First-principles data

Calculations on Sr2MnWO6 (space group C2/m, No. 12) with r2SCAN+U yield a Mn 3d PDOS per atom integrated over occupied states of 5.2, a Mn 3d-band center vs. VBM (occupied states) of -2.26 eV, a W 5d PDOS per atom integrated over occupied states of 3.0, a W 5d-band center vs. VBM (occupied states) of -5.56 eV, an O 2p PDOS per atom integrated over occupied states of 5.1 and an O 2p-band center vs. VBM (occupied states) of -3.57 eV. With r2SCAN+rVV10, we obtain for OsSe2Cl12 (space group Fdd2) a Weiss temperature θW of -6.4 K. Calculations on Nb3MoCo2 (space group Fmm2, No. 42) with DFT-r2SCAN yield a mean atoms-in-molecules (AIM) basin volume for Nb of 15.0 Å³, a mean atoms-in-molecules (AIM) basin volume for Mo of 17.4 Å³ and a mean atoms-in-molecules (AIM) basin volume for Co of 13.7 Å³. Calculations on Mg3Ag (space group P63cm, No. 185) with DFT-r2SCAN yield a N(EF) of 0.30 per eV per atom. With r2SCAN shifted to the HSE06 gap, we obtain for Sr3MgGe2O8 (space group P-3m1, No. 164) an ordinary refractive index at 589 nm of 1.77 and an index of refraction for c-polarized light (589 nm) of 1.83. Calculations on Mg2Pd2Si (space group C2/c, No. 15) with DFT-r2SCAN yield a mean atoms-in-molecules (AIM) basin volume for Mg of 6.3 Å³, a mean atoms-in-molecules (AIM) basin volume for Pd of 25.8 Å³ and a mean atoms-in-molecules (AIM) basin volume for Si of 19.7 Å³. With r2SCAN+rVV10 shifted to the HSE06 gap, we obtain for C24H38N8O8 (space group P-1, No. 2) a direct optical absorption onset E_onset at 1 μm⁻¹ of 3.51 eV, a computed excess of the optical onset over the energy gap of 0.09 eV, a direct optical absorption onset E_onset at 10 μm⁻¹ of 4.95 eV, a direct contribution to the absorption coefficient at 589 nm of 0.00 per μm and a maximum theoretical PV efficiency for a 0.5-micrometer-thick absorber (direct absorption only) of 0.6 %. Calculations on ZrTiCr4 (space group F-43m, No. 216) with DFT-r2SCAN yield an atomic volume of 15 Å3/atom. With DFT-r2SCAN, we obtain for La3Cu4Sn4 (space group Immm) a La 5d PDOS per atom integrated over occupied states of 2.3, a centroid of the occupied La 5d PDOS (EF = 0) of -2.16 eV, a La 4f PDOS per atom integrated over occupied states of 0.2, a centroid of the occupied La 4f PDOS (EF = 0) of -1.52 eV, a Cu 3d PDOS per atom integrated over occupied states of 9.7 and a centroid of the occupied Cu 3d PDOS (EF = 0) of -2.77 eV. Calculations on CeS3 (space group Cmcm, No. 63) with r2SCAN+rVV10 yield a me* of 16.00 m0. Calculations on Sc3Ni3Zn (space group Cmcm, No. 63) with DFT-r2SCAN yield a real relative permittivity (n² − k²) at 633 nm of -1.5 and an imaginary dielectric function ε2(633 nm) of 19. Calculations on Ca6GaAl2 (space group Immm, No. 71) with DFT-r2SCAN yield an atomic volume of 31 Å3/atom.